| Formula | Space group | System | Method | Remark | Result |
|---|---|---|---|---|---|
| non-crystalline Zn2SiO4 | - | reaction Si-O + H2 → Si-H + H-O of one molecule with one Si-O bond, at one 1.6 Å bond between the attacked Si (bonded to 4 O) and the leaving O (bonded to 1 Si and 1 Zn, bond angle 109°), selected for its low transition state | rev-vdW-DF2 on r2SCAN+rVV10 geometries | the same calculation in r2SCAN+rVV10 missed its lab check on reaction energies; a learned potential made the glass; other bonds change too; the search is unsure in glasses with a metal; reducing the cations instead may be far more favourable | reaction energy (from the free gas and the empty glass, negative if favourable) 0.56 eV |
| platinum dialuminide | Fm-3m, cubic | Sn replacing Al, element-rich limits at μi = μi(pure element) or where a vacancy formation energy reaches zero, other compounds neglected | PBEsol on r2SCAN geometries | not checked against measurements | solution energy (Pt-rich, Sn from bulk Sn) -0.59 eV; solution energy (Al-rich, Sn from bulk Sn) 0.71 eV |
| GaN in the NaCl (B1) structure containing 4.17% strontium and 4.17% titanium on the metal sites | - | no applied stress, one SQS realization with cell contents Ga44Sr2Ti2N48 | r2SCAN+rVV10 | - | effective coordination number of N 5.7; mean bond length of N 2.112 Å |
| H abstraction from CH3OH* forming CH3O* and H* on Ir(111) functionalized with 1.9 acac per nm² | - | 1.61 nm² cell, acac: acetylacetonate | RPBE//rev-vdW-DF2 | not checked against measurements | reaction energy (each species adsorbed separately) 0.18 eV |
| hydroxylated α-Al2O3(0001) slab carrying 15.3 bridging OH groups per square nanometre | - | reaction O-H* + (O)2GaMe* → (O)3Ga* + CH4 (later ligand exchange; following O-H* + GaMe3 → O-GaMe2* + CH4 and then O-H* + O-GaMe2* → (O)2GaMe* + CH4; the grafted Ga is bonded to two O and one OH of the surface), simulation box cross-sectional area: 1.37 nm2 | r2SCAN+rVV10 | charges from the smooth valence density | Bader charge of the reacting O atom at the transition state -1.44 e; Bader charge of the reacting H atom at the transition state 0.44 e; Bader charge of the reacting Ga atom at the transition state 1.83 e; Bader charge of the reacting C atom at the transition state -0.41 e |
| 4H-silicon carbide | - | N replacing C adjacent to O replacing C, hexagonal–hexagonal C site pair, spin magnetic moment per defect of 0 μB at charge +3 and 1 μB at charge +2 | HISS | the pair isn't bound at some charges; this method missed its lab check | transition level above valence band (+3/+2) 1.94 eV; transition level below conduction band (+3/+2) 1.74 eV |
| β-gallium oxide | - | Re replacing Ga, on Ga bonded to 6 O at 2.00 Å on average, magnetization 2 μB per cell at charge +2 and 3 μB per cell at charge +1 | HISS + one-dimensional multiphonon theory with HSE06 coupling | the carrier changes its orbital on the way; other routes probably dominate; such values missed their lab check badly, and real capture can be far faster | direct multiphonon capture cross-section at 300 K (electron capture at charge +2) 1.8e-23 cm² |
| a single Pt adatom on TiN(111), with a full layer of NH in the places of the next N | - | - | transition-state theory on r2SCAN+rVV10 | this method missed its lab check on barriers; a lower site may have been missed; the adatom is metastable, as it's lower once it enters or rearranges the surface; it has partly or wholly broken a bond of the surface; an idealized termination; the prefactor is assumed, and may be tenfold off | rate per path of hopping in the easiest direction (25 °C) 3.5e+10 s⁻¹; rate per path of hopping in the easiest direction (100 °C) 1.2e+11 s⁻¹ |
| adsorbed Rh(CH2CHCH2)3 on Rh(111) with preadsorbed CH2CHCH2 at 1.9 per nm² | - | slab area 1.57 × 10⁻¹⁴ cm² per cell | rev-vdW-DF2 | this method missed its lab check on clean surfaces; it may split as it lands | change in adsorption energy from the clean surface (positive if weaker) 0.29 eV |
| bare AlN(10-10) | - | ordered monolayer of the carboxylic acid C12H25NO2 (R-COOH → RCOO* + H*, R = 11-aminoundecyl, H* on a surface anion), 2.59 molecules per nm², 2 per cell | rev-vdW-DF2 | - | number of gauche bonds in the tails 0 per cell; mean number of bonds to the surface 2 per molecule; mean bond length from the molecule's O to the surface's Al 1.88 Å |
| initially bare W(110), then modified (added O: 3.5 per nm²) | - | recoil ejection of WO from the surface, kick along the outward normal to the group WO as a whole with ligands that it shared with its neighbours, which has 10 W-W and 2 O-W bonds to the surface and whose W lies 1.15 Å below the highest atom, 0.85 nm² cell at 0 K, one trajectory after a recoil of 11.77 eV, the departing fragment being the kicked atoms with any ligands that hung on them, less any that have broken away | r2SCAN molecular dynamics | - | magnetic moment within the departing fragment's atomic spheres (at 195.16 fs) 4.37 μB; magnetic moment within the departing fragment's atomic spheres (at 267.15 fs) 4.50 μB; magnetic moment within the departing fragment's atomic spheres (at 363.15 fs) 4.54 μB |
| diamond-cubic germanium | - | substitutional B atom adjacent to a substitutional N atom, overall spin moment 0 μB when the defect charge is 0, 1 μB when it is -1 | r²SCAN | the pair isn't bound at some charges | mass-weighted displacement ΔQ between the charge states (0/-1) 1.03 amu^½ Å; largest displacement of an atom between the charge states (0/-1) 0.08 Å |